DFT results

| Crystal | System | Functional | Remark | Shortest C–W bond length between adsorbate and surface [angstrom] | C-O bond length of the adsorbed species [angstrom] |
|---|---|---|---|---|---|
| CO adsorbed on Si-terminated tetragonal WSi2(112) precovered with 9.6 CO per nm² | 1.24 nm² surface supercell | rev-vdW-DF2 | the surface itself rearranges; an adsorbed state may be short-lived; the layer has a lower arrangement that the search missed; the search may have missed a lower arrangement of the layer; may include a further rebuilding of the surface; the layer is metastable | 2.02 | 1.17 |